## Ca8IrIn2 in C2/m
r2SCAN results
reflectance at a wavelength of 450 nm: 51 %
reflectance at a wavelength of 550 nm: 54 %
reflectance at a wavelength of 633 nm: 57 %
reflectance at a wavelength of 650 nm: 57 %

## MgMn3I8 in R-3m
r2SCAN+U+rVV10 results
average volume of magnesium atoms by Bader partitioning: 6.5 Å^3
average volume of manganese atoms by Bader partitioning: 13.5 Å^3
average volume of iodine atoms by Bader partitioning: 45.1 Å^3

## Na2PbNpF8 in Pmmm
r2SCAN results
modulus of the Np atomic spin moment with SO coupling: 2.49 μB
total m_s (with SOC): 2.89 μB per formula unit

## TbPtGe2 in Immm
r2SCAN results
volume-normalized absorption cross section of a small nanosphere in water (400–700 nm): 12 μm²/μm³
volume-normalized absorption cross section of a small nanosphere in water (700–1350 nm): 6.0 μm²/μm³